{"compound": "Na3VO3S", "space_group": "R3c", "method": "DFT (r2SCAN)", "square root of the c-axis mean-square displacement (MSD) of Na at 298 K [Å]": 0.128, "root-mean-square displacement of sodium perpendicular to the c axis at 298 K [Å]": 0.141, "square root of the c-axis mean-square displacement (MSD) of V at 298 K [Å]": 0.099, "root-mean-square displacement of vanadium perpendicular to the c axis at 298 K [Å]": 0.103, "square root of the c-axis mean-square displacement (MSD) of O at 298 K [Å]": 0.116, "root-mean-square displacement of oxygen perpendicular to the c axis at 298 K [Å]": 0.133}
{"compound": "Cu3TaSe3S", "space_group": "R3m", "method": "DFT (r2SCAN)", "square root of the c-axis mean-square displacement (MSD) of S at 298 K [Å]": 0.091, "root-mean-square displacement of sulfur perpendicular to the c axis at 298 K [Å]": 0.105}
{"compound": "LuNbO4", "space_group": "P2/c", "method": "DFT (r2SCAN)", "square root of the a-axis mean-square displacement of Lu at 298 K [Å]": 0.062, "r.m.s. amplitude of vibration of lutetium parallel to the b axis at 298 K [Å]": 0.065, "square root of the c-axis mean-square displacement (MSD) of Lu at 298 K [Å]": 0.063, "square root of the a-axis mean-square displacement of Nb at 298 K [Å]": 0.058, "r.m.s. amplitude of vibration of niobium parallel to the b axis at 298 K [Å]": 0.062, "square root of the c-axis mean-square displacement (MSD) of Nb at 298 K [Å]": 0.056}
{"compound": "alpha-Ba2ZrF8", "method": "DFT (r2SCAN)", "square root of the a-axis mean-square displacement of F at 298 K [Å]": 0.132, "r.m.s. amplitude of vibration of fluorine parallel to the b axis at 298 K [Å]": 0.120, "square root of the c-axis mean-square displacement (MSD) of F at 298 K [Å]": 0.107}
{"compound": "BaSrTe2", "space_group": "R-3m", "method": "r2SCAN+rVV10", "square root of the c-axis mean-square displacement (MSD) of Ba at 298 K [Å]": 0.113, "root-mean-square displacement of barium perpendicular to the c axis at 298 K [Å]": 0.110, "square root of the c-axis mean-square displacement (MSD) of Sr at 298 K [Å]": 0.111, "root-mean-square displacement of strontium perpendicular to the c axis at 298 K [Å]": 0.113, "square root of the c-axis mean-square displacement (MSD) of Te at 298 K [Å]": 0.110, "root-mean-square displacement of tellurium perpendicular to the c axis at 298 K [Å]": 0.110}
{"compound": "ZnCrTiS4", "space_group": "Imma", "method": "DFT (r2SCAN)", "square root of the a-axis mean-square displacement of Ti at 298 K [Å]": 0.088, "r.m.s. amplitude of vibration of titanium parallel to the b axis at 298 K [Å]": 0.090, "square root of the c-axis mean-square displacement (MSD) of Ti at 298 K [Å]": 0.090, "square root of the a-axis mean-square displacement of S at 298 K [Å]": 0.084, "r.m.s. amplitude of vibration of sulfur parallel to the b axis at 298 K [Å]": 0.084, "square root of the c-axis mean-square displacement (MSD) of S at 298 K [Å]": 0.086}
{"compound": "Gd3MoO7", "space_group": "P212121", "method": "r2SCAN+U", "square root of the a-axis mean-square displacement of Gd at 298 K [Å]": 0.076, "r.m.s. amplitude of vibration of gadolinium parallel to the b axis at 298 K [Å]": 0.067, "square root of the c-axis mean-square displacement (MSD) of Gd at 298 K [Å]": 0.066, "square root of the a-axis mean-square displacement of Mo at 298 K [Å]": 0.065, "r.m.s. amplitude of vibration of molybdenum parallel to the b axis at 298 K [Å]": 0.053, "square root of the c-axis mean-square displacement (MSD) of Mo at 298 K [Å]": 0.057}
{"compound": "KCo(HCO2)3", "space_group": "C2/c", "method": "r2SCAN+U", "square root of the a-axis mean-square displacement of K at 298 K [Å]": 0.140, "r.m.s. amplitude of vibration of potassium parallel to the b axis at 298 K [Å]": 0.123, "square root of the c-axis mean-square displacement (MSD) of K at 298 K [Å]": 0.153, "square root of the a-axis mean-square displacement of Co at 298 K [Å]": 0.108, "r.m.s. amplitude of vibration of cobalt parallel to the b axis at 298 K [Å]": 0.103, "square root of the c-axis mean-square displacement (MSD) of Co at 298 K [Å]": 0.112}
{"compound": "CsNaSe", "space_group": "P4/nmm", "method": "r2SCAN+rVV10", "square root of the c-axis mean-square displacement (MSD) of Cs at 298 K [Å]": 0.156, "root-mean-square displacement of cesium perpendicular to the c axis at 298 K [Å]": 0.158, "square root of the c-axis mean-square displacement (MSD) of Na at 298 K [Å]": 0.152, "root-mean-square displacement of sodium perpendicular to the c axis at 298 K [Å]": 0.141, "square root of the c-axis mean-square displacement (MSD) of Se at 298 K [Å]": 0.140, "root-mean-square displacement of selenium perpendicular to the c axis at 298 K [Å]": 0.126}
{"compound": "Y3InS6", "space_group": "Pnnm", "method": "DFT (r2SCAN)", "square root of the a-axis mean-square displacement of Y at 298 K [Å]": 0.087, "r.m.s. amplitude of vibration of yttrium parallel to the b axis at 298 K [Å]": 0.087, "square root of the c-axis mean-square displacement (MSD) of Y at 298 K [Å]": 0.076, "square root of the a-axis mean-square displacement of In at 298 K [Å]": 0.094, "r.m.s. amplitude of vibration of indium parallel to the b axis at 298 K [Å]": 0.089, "square root of the c-axis mean-square displacement (MSD) of In at 298 K [Å]": 0.101}
{"compound": "YSc2AlS6", "space_group": "R3", "method": "DFT (r2SCAN)", "square root of the c-axis mean-square displacement (MSD) of Y at 298 K [Å]": 0.090, "root-mean-square displacement of yttrium perpendicular to the c axis at 298 K [Å]": 0.089, "square root of the c-axis mean-square displacement (MSD) of Sc at 298 K [Å]": 0.090, "root-mean-square displacement of scandium perpendicular to the c axis at 298 K [Å]": 0.087, "square root of the c-axis mean-square displacement (MSD) of Al at 298 K [Å]": 0.095, "root-mean-square displacement of aluminum perpendicular to the c axis at 298 K [Å]": 0.093}
{"compound": "Ca2Zr7O16", "space_group": "R-3", "method": "DFT (r2SCAN)", "square root of the c-axis mean-square displacement (MSD) of Ca at 298 K [Å]": 0.078, "root-mean-square displacement of calcium perpendicular to the c axis at 298 K [Å]": 0.088, "square root of the c-axis mean-square displacement (MSD) of Zr at 298 K [Å]": 0.057, "root-mean-square displacement of zirconium perpendicular to the c axis at 298 K [Å]": 0.057, "square root of the c-axis mean-square displacement (MSD) of O at 298 K [Å]": 0.076, "root-mean-square displacement of oxygen perpendicular to the c axis at 298 K [Å]": 0.076}
{"compound": "CaSi2O5", "space_group": "P-1", "method": "DFT (r2SCAN)", "square root of the a-axis mean-square displacement of O at 298 K [Å]": 0.076, "r.m.s. amplitude of vibration of oxygen parallel to the b axis at 298 K [Å]": 0.068, "square root of the c-axis mean-square displacement (MSD) of O at 298 K [Å]": 0.072}
{"compound": "ZnTeO4", "space_group": "P2/c", "method": "DFT (r2SCAN)", "square root of the a-axis mean-square displacement of O at 298 K [Å]": 0.080, "r.m.s. amplitude of vibration of oxygen parallel to the b axis at 298 K [Å]": 0.077, "square root of the c-axis mean-square displacement (MSD) of O at 298 K [Å]": 0.075}
{"compound": "γ-Na2BeF4", "space_group": "Pnma", "method": "DFT (r2SCAN)", "square root of the a-axis mean-square displacement of F at 298 K [Å]": 0.126, "r.m.s. amplitude of vibration of fluorine parallel to the b axis at 298 K [Å]": 0.120, "square root of the c-axis mean-square displacement (MSD) of F at 298 K [Å]": 0.113}
{"compound": "Ba4Mg(CN2)4F2", "space_group": "P21/c", "method": "DFT (r2SCAN)", "square root of the a-axis mean-square displacement of Ba at 298 K [Å]": 0.094, "r.m.s. amplitude of vibration of barium parallel to the b axis at 298 K [Å]": 0.099, "square root of the c-axis mean-square displacement (MSD) of Ba at 298 K [Å]": 0.099, "square root of the a-axis mean-square displacement of Mg at 298 K [Å]": 0.099, "r.m.s. amplitude of vibration of magnesium parallel to the b axis at 298 K [Å]": 0.094, "square root of the c-axis mean-square displacement (MSD) of Mg at 298 K [Å]": 0.093}
{"compound": "MgGa2Se2S2", "space_group": "R-3m", "method": "r2SCAN+rVV10", "square root of the c-axis mean-square displacement (MSD) of S at 298 K [Å]": 0.099, "root-mean-square displacement of sulfur perpendicular to the c axis at 298 K [Å]": 0.104}
{"compound": "Na2UTeO7", "space_group": "Ama2", "method": "DFT (r2SCAN)", "square root of the a-axis mean-square displacement of Na at 298 K [Å]": 0.125, "r.m.s. amplitude of vibration of sodium parallel to the b axis at 298 K [Å]": 0.136, "square root of the c-axis mean-square displacement (MSD) of Na at 298 K [Å]": 0.163, "square root of the a-axis mean-square displacement of U at 298 K [Å]": 0.070, "r.m.s. amplitude of vibration of uranium parallel to the b axis at 298 K [Å]": 0.066, "square root of the c-axis mean-square displacement (MSD) of U at 298 K [Å]": 0.069}
{"compound": "BaFe2P2", "space_group": "I4/mmm", "method": "DFT (r2SCAN)", "square root of the c-axis mean-square displacement (MSD) of Ba at 298 K [Å]": 0.100, "root-mean-square displacement of barium perpendicular to the c axis at 298 K [Å]": 0.094, "square root of the c-axis mean-square displacement (MSD) of Fe at 298 K [Å]": 0.087, "root-mean-square displacement of iron perpendicular to the c axis at 298 K [Å]": 0.075, "square root of the c-axis mean-square displacement (MSD) of P at 298 K [Å]": 0.087, "root-mean-square displacement of phosphorus perpendicular to the c axis at 298 K [Å]": 0.080}
{"compound": "Mg3VO4", "space_group": "Cmmm", "method": "r2SCAN+U", "square root of the a-axis mean-square displacement of O at 298 K [Å]": 0.063, "r.m.s. amplitude of vibration of oxygen parallel to the b axis at 298 K [Å]": 0.064, "square root of the c-axis mean-square displacement (MSD) of O at 298 K [Å]": 0.063}
{"compound": "InSiSe3", "space_group": "P-31m", "method": "r2SCAN+rVV10", "square root of the c-axis mean-square displacement (MSD) of In at 298 K [Å]": 0.153, "root-mean-square displacement of indium perpendicular to the c axis at 298 K [Å]": 0.101, "square root of the c-axis mean-square displacement (MSD) of Si at 298 K [Å]": 0.124, "root-mean-square displacement of silicon perpendicular to the c axis at 298 K [Å]": 0.090, "square root of the c-axis mean-square displacement (MSD) of Se at 298 K [Å]": 0.128, "root-mean-square displacement of selenium perpendicular to the c axis at 298 K [Å]": 0.099}
{"compound": "RbMo(SO4)2", "space_group": "P-3", "method": "r2SCAN+U", "square root of the c-axis mean-square displacement (MSD) of Rb at 298 K [Å]": 0.165, "root-mean-square displacement of rubidium perpendicular to the c axis at 298 K [Å]": 0.138, "square root of the c-axis mean-square displacement (MSD) of Mo at 298 K [Å]": 0.098, "root-mean-square displacement of molybdenum perpendicular to the c axis at 298 K [Å]": 0.079, "square root of the c-axis mean-square displacement (MSD) of S at 298 K [Å]": 0.101, "root-mean-square displacement of sulfur perpendicular to the c axis at 298 K [Å]": 0.086}
{"compound": "SrCa2S3", "space_group": "Immm", "method": "DFT (r2SCAN)", "square root of the a-axis mean-square displacement of S at 298 K [Å]": 0.089, "r.m.s. amplitude of vibration of sulfur parallel to the b axis at 298 K [Å]": 0.091, "square root of the c-axis mean-square displacement (MSD) of S at 298 K [Å]": 0.089}
{"compound": "CuMnO2", "space_group": "C2/m", "method": "r2SCAN+U", "square root of the a-axis mean-square displacement of O at 298 K [Å]": 0.093, "r.m.s. amplitude of vibration of oxygen parallel to the b axis at 298 K [Å]": 0.076, "square root of the c-axis mean-square displacement (MSD) of O at 298 K [Å]": 0.071}
{"compound": "Ba2MgS3", "space_group": "Pnma", "method": "r2SCAN+rVV10", "square root of the a-axis mean-square displacement of Ba at 298 K [Å]": 0.101, "r.m.s. amplitude of vibration of barium parallel to the b axis at 298 K [Å]": 0.093, "square root of the c-axis mean-square displacement (MSD) of Ba at 298 K [Å]": 0.099, "square root of the a-axis mean-square displacement of Mg at 298 K [Å]": 0.096, "r.m.s. amplitude of vibration of magnesium parallel to the b axis at 298 K [Å]": 0.097, "square root of the c-axis mean-square displacement (MSD) of Mg at 298 K [Å]": 0.102}
{"compound": "Tb2Co(SO4)2(TeO3)2", "space_group": "P-1", "method": "r2SCAN+U", "square root of the a-axis mean-square displacement of O at 298 K [Å]": 0.114, "r.m.s. amplitude of vibration of oxygen parallel to the b axis at 298 K [Å]": 0.109, "square root of the c-axis mean-square displacement (MSD) of O at 298 K [Å]": 0.105}
{"compound": "Ba2Cu2GaF12", "space_group": "P-1", "method": "DFT (r2SCAN)", "square root of the a-axis mean-square displacement of Ba at 298 K [Å]": 0.111, "r.m.s. amplitude of vibration of barium parallel to the b axis at 298 K [Å]": 0.092, "square root of the c-axis mean-square displacement (MSD) of Ba at 298 K [Å]": 0.100, "square root of the a-axis mean-square displacement of Cu at 298 K [Å]": 0.089, "r.m.s. amplitude of vibration of copper parallel to the b axis at 298 K [Å]": 0.082, "square root of the c-axis mean-square displacement (MSD) of Cu at 298 K [Å]": 0.082}
{"compound": "Be2(BO3)(OH)·H2O", "space_group": "P1", "method": "r2SCAN+rVV10", "square root of the a-axis mean-square displacement of Be at 298 K [Å]": 0.070, "r.m.s. amplitude of vibration of beryllium parallel to the b axis at 298 K [Å]": 0.071, "square root of the c-axis mean-square displacement (MSD) of Be at 298 K [Å]": 0.099, "square root of the a-axis mean-square displacement of H at 298 K [Å]": 0.156, "r.m.s. amplitude of vibration of hydrogen parallel to the b axis at 298 K [Å]": 0.155, "square root of the c-axis mean-square displacement (MSD) of H at 298 K [Å]": 0.146}
{"compound": "LiZnPS4", "space_group": "I-4", "method": "DFT (r2SCAN)", "square root of the c-axis mean-square displacement (MSD) of S at 298 K [Å]": 0.133, "root-mean-square displacement of sulfur perpendicular to the c axis at 298 K [Å]": 0.113}
{"compound": "InV(PO4)2", "space_group": "C2/m", "method": "r2SCAN+U", "square root of the a-axis mean-square displacement of P at 298 K [Å]": 0.063, "r.m.s. amplitude of vibration of phosphorus parallel to the b axis at 298 K [Å]": 0.061, "square root of the c-axis mean-square displacement (MSD) of P at 298 K [Å]": 0.066, "square root of the a-axis mean-square displacement of O at 298 K [Å]": 0.082, "r.m.s. amplitude of vibration of oxygen parallel to the b axis at 298 K [Å]": 0.084, "square root of the c-axis mean-square displacement (MSD) of O at 298 K [Å]": 0.079}
{"compound": "EuI2", "space_group": "Pnma", "method": "r2SCAN+rVV10", "square root of the a-axis mean-square displacement of Eu at 298 K [Å]": 0.139, "r.m.s. amplitude of vibration of europium parallel to the b axis at 298 K [Å]": 0.135, "square root of the c-axis mean-square displacement (MSD) of Eu at 298 K [Å]": 0.134, "square root of the a-axis mean-square displacement of I at 298 K [Å]": 0.133, "r.m.s. amplitude of vibration of iodine parallel to the b axis at 298 K [Å]": 0.149, "square root of the c-axis mean-square displacement (MSD) of I at 298 K [Å]": 0.130}
{"compound": "LiPr2OsO6", "space_group": "P21/c", "method": "DFT (r2SCAN)", "square root of the a-axis mean-square displacement of Li at 298 K [Å]": 0.123, "r.m.s. amplitude of vibration of lithium parallel to the b axis at 298 K [Å]": 0.132, "square root of the c-axis mean-square displacement (MSD) of Li at 298 K [Å]": 0.110, "square root of the a-axis mean-square displacement of Pr at 298 K [Å]": 0.077, "r.m.s. amplitude of vibration of praseodymium parallel to the b axis at 298 K [Å]": 0.075, "square root of the c-axis mean-square displacement (MSD) of Pr at 298 K [Å]": 0.072}